Computed values

According to PBE, Zr2BiNaO6 (C2/m, no. 12) has a directional harmonic mean hole mass ⟨1/mh*⟩⁻¹ of 1.718 m0.